First-principles data

| Crystal | Symmetry | Method | Result |
|---|---|---|---|
| Ni$_3$GaB | P6$_3$/mmc, No. 194 | r²SCAN | unscreened intraband plasma energy 4.16 eV; smallest principal Drude plasma energy ħω_p 4.02 eV; energy of the lowest plasmon mode 17.21 eV; −Re(ε)/Im(ε) at a wavelength of 633 nm 0.13; solar-weighted absorptance of an optically thick sample 44 %; luminous transmittance of a 10 nm thick film 37 % |
| Y$_5$AsP$_4$ | Immm, No. 71 | r²SCAN | unscreened intraband plasma energy 1.72 eV; energy of the lowest plasmon mode 10.95 eV; solar-weighted absorptance of an optically thick sample 63 %; luminous transmittance of a 10 nm thick film 41 %; width of the photon-energy range with hyperbolic dispersion 0.00 eV; average interband dielectric loss factor ε″ over the 800–2500 nm band 6.1 |
| MgNi$_4$Si$_6$ | I$\bar{4}$2m, No. 121 | r²SCAN | unscreened intraband plasma energy 4.28 eV; smallest principal Drude plasma energy ħω_p 3.12 eV; energy of the lowest plasmon mode 19.55 eV; solar-weighted absorptance of an optically thick sample 42 %; luminous transmittance of a 10 nm thick film 31 %; width of the photon-energy range with hyperbolic dispersion 0.00 eV |
| ScAuGa | Pnma, No. 62 | r²SCAN | unscreened intraband plasma energy 4.18 eV; smallest principal Drude plasma energy ħω_p 3.86 eV; energy of the lowest plasmon mode 13.54 eV; solar-weighted absorptance of an optically thick sample 47 %; luminous transmittance of a 10 nm thick film 29 %; width of the photon-energy range with hyperbolic dispersion 0.00 eV |
| Y$_2$AuGa$_3$ | Fmmm, No. 69 | r²SCAN | unscreened intraband plasma energy 3.87 eV; smallest principal Drude plasma energy ħω_p 3.20 eV; energy of the lowest plasmon mode 13.71 eV; −Re(ε)/Im(ε) at a wavelength of 633 nm 0.22; solar-weighted absorptance of an optically thick sample 44 %; luminous transmittance of a 10 nm thick film 32 % |
| PdIn$_6$Ge$_2$ | P$\bar{6}$2m, No. 189 | r²SCAN | unscreened intraband plasma energy 5.88 eV; smallest principal Drude plasma energy ħω_p 5.71 eV; energy of the lowest plasmon mode 12.42 eV; −Re(ε)/Im(ε) at a wavelength of 633 nm 0.90; solar-weighted absorptance of an optically thick sample 21 %; luminous transmittance of a 10 nm thick film 12 % |
| YMgB$_{14}$ | Imma, No. 74 | r²SCAN | unscreened intraband plasma energy 2.64 eV; smallest principal Drude plasma energy ħω_p 1.83 eV; solar-weighted absorptance of an optically thick sample 69 %; luminous transmittance of a 10 nm thick film 69 %; width of the photon-energy range with hyperbolic dispersion 0.00 eV; average interband dielectric loss factor ε″ over the 800–2500 nm band 8.5 |
| Nb5Pd2 | I4/mmm | r²SCAN | unscreened intraband plasma energy 5.18 eV; smallest principal Drude plasma energy ħω_p 3.75 eV; energy of the lowest plasmon mode 10.74 eV; −Re(ε)/Im(ε) at a wavelength of 633 nm 0.01; solar-weighted absorptance of an optically thick sample 35 %; luminous transmittance of a 10 nm thick film 17 % |
| TaMoC | P3m1, No. 156 | r²SCAN | unscreened intraband plasma energy 5.34 eV; smallest principal Drude plasma energy ħω_p 5.14 eV; energy of the lowest plasmon mode 12.41 eV; solar-weighted absorptance of an optically thick sample 43 %; luminous transmittance of a 10 nm thick film 22 %; width of the photon-energy range with hyperbolic dispersion 0.00 eV |
| Ho$_5$S$_7$ | C2/m, No. 12 | r²SCAN | unscreened intraband plasma energy 2.23 eV; smallest principal Drude plasma energy ħω_p 0.98 eV; energy of the lowest plasmon mode 1.27 eV; extent of the optically clear region above the plasmon energy 0.21 eV; solar-weighted absorptance of an optically thick sample 77 %; luminous transmittance of a 10 nm thick film 87 % |
| V$_6$MnSi | Pm$\bar{3}$, No. 200 | r²SCAN | unscreened intraband plasma energy 2.95 eV; energy of the lowest plasmon mode 21.37 eV; −Re(ε)/Im(ε) at a wavelength of 633 nm 0.22; solar-weighted absorptance of an optically thick sample 34 %; luminous transmittance of a 10 nm thick film 15 %; average interband dielectric loss factor ε″ over the 800–2500 nm band 73 |
| Ca$_2$MgPt$_4$Si$_3$ | P$\bar{4}$m2, No. 115 | r²SCAN | unscreened intraband plasma energy 4.45 eV; smallest principal Drude plasma energy ħω_p 3.34 eV; energy of the lowest plasmon mode 16.82 eV; −Re(ε)/Im(ε) at a wavelength of 633 nm 0.73; solar-weighted absorptance of an optically thick sample 37 %; luminous transmittance of a 10 nm thick film 39 % |
| HfZr$_2$Au | P4mm, No. 99 | r²SCAN | unscreened intraband plasma energy 2.99 eV; smallest principal Drude plasma energy ħω_p 2.40 eV; energy of the lowest plasmon mode 15.35 eV; −Re(ε)/Im(ε) at a wavelength of 633 nm 0.32; solar-weighted absorptance of an optically thick sample 38 %; luminous transmittance of a 10 nm thick film 20 % |
| NiSbF | Pmmn, No. 59 | r²SCAN | unscreened intraband plasma energy 4.90 eV; smallest principal Drude plasma energy ħω_p 2.97 eV; energy of the lowest plasmon mode 13.11 eV; solar-weighted absorptance of an optically thick sample 44 %; luminous transmittance of a 10 nm thick film 31 %; width of the photon-energy range with hyperbolic dispersion 0.00 eV |
| NiPd$_2$Ga$_8$ | C2/m, No. 12 | r²SCAN | unscreened intraband plasma energy 5.73 eV; smallest principal Drude plasma energy ħω_p 5.35 eV; energy of the lowest plasmon mode 14.72 eV; −Re(ε)/Im(ε) at a wavelength of 633 nm 0.55; solar-weighted absorptance of an optically thick sample 29 %; luminous transmittance of a 10 nm thick film 17 % |
| YScRh | P$\bar{6}$2m, No. 189 | r²SCAN | unscreened intraband plasma energy 2.71 eV; smallest principal Drude plasma energy ħω_p 2.25 eV; energy of the lowest plasmon mode 8.09 eV; solar-weighted absorptance of an optically thick sample 48 %; luminous transmittance of a 10 nm thick film 29 %; width of the photon-energy range with hyperbolic dispersion 0.00 eV |
| Y$_3$Ta$_2$N$_6$ | I4/mmm, No. 139 | r²SCAN | unscreened intraband plasma energy 3.18 eV; smallest principal Drude plasma energy ħω_p 0.42 eV; energy of the lowest plasmon mode 1.38 eV; extent of the optically clear region above the plasmon energy 1.10 eV; solar-weighted absorptance of an optically thick sample 67 %; luminous transmittance of a 10 nm thick film 76 % |
| MgHf$_4$Zn | P4/mmm, No. 123 | r²SCAN | unscreened intraband plasma energy 3.49 eV; smallest principal Drude plasma energy ħω_p 2.61 eV; energy of the lowest plasmon mode 15.55 eV; −Re(ε)/Im(ε) at a wavelength of 633 nm 0.07; solar-weighted absorptance of an optically thick sample 44 %; luminous transmittance of a 10 nm thick film 22 % |
| NbRuPtGa | I$\bar{4}$m2, No. 119 | r²SCAN | unscreened intraband plasma energy 2.24 eV; smallest principal Drude plasma energy ħω_p 1.70 eV; energy of the lowest plasmon mode 15.15 eV; solar-weighted absorptance of an optically thick sample 43 %; luminous transmittance of a 10 nm thick film 15 %; width of the photon-energy range with hyperbolic dispersion 0.00 eV |
| Sr2Ni2In3 | C2/m | r²SCAN | unscreened intraband plasma energy 3.54 eV; smallest principal Drude plasma energy ħω_p 2.85 eV; energy of the lowest plasmon mode 11.22 eV; −Re(ε)/Im(ε) at a wavelength of 633 nm 0.17; solar-weighted absorptance of an optically thick sample 43 %; luminous transmittance of a 10 nm thick film 30 % |
| Mg$_5$Ni | Pmma, No. 51 | r²SCAN | unscreened intraband plasma energy 5.17 eV; smallest principal Drude plasma energy ħω_p 5.07 eV; energy of the lowest plasmon mode 11.25 eV; −Re(ε)/Im(ε) at a wavelength of 633 nm 0.84; solar-weighted absorptance of an optically thick sample 21 %; luminous transmittance of a 10 nm thick film 19 % |
| CaMgBi$_2$ | P4/nmm, No. 129 | r2SCAN+rVV10 | unscreened intraband plasma energy 4.83 eV; smallest principal Drude plasma energy ħω_p 0.49 eV; energy of the lowest plasmon mode 1.65 eV; extent of the optically clear region above the plasmon energy 0.00 eV; solar-weighted absorptance of an optically thick sample 49 %; luminous transmittance of a 10 nm thick film 35 % |
| Sr$_2$Pd$_5$Ga$_3$ | Ibam, No. 72 | r²SCAN | unscreened intraband plasma energy 3.30 eV; smallest principal Drude plasma energy ħω_p 2.61 eV; energy of the lowest plasmon mode 11.13 eV; −Re(ε)/Im(ε) at a wavelength of 633 nm 0.77; solar-weighted absorptance of an optically thick sample 34 %; luminous transmittance of a 10 nm thick film 37 % |
| In$_5$Se | P4/mmm, No. 123 | r²SCAN | unscreened intraband plasma energy 5.24 eV; smallest principal Drude plasma energy ħω_p 4.01 eV; energy of the lowest plasmon mode 11.84 eV; −Re(ε)/Im(ε) at a wavelength of 633 nm 1.1; solar-weighted absorptance of an optically thick sample 22 %; luminous transmittance of a 10 nm thick film 14 % |